compound; symmetry; functional; result
W3MnCs2O12; R-3m; PBE+U; "lattice constant a 7.377 Å; lattice constant c 17.57 Å"
C3Si2; R3m; PBE; volume 9.8 Å³/atom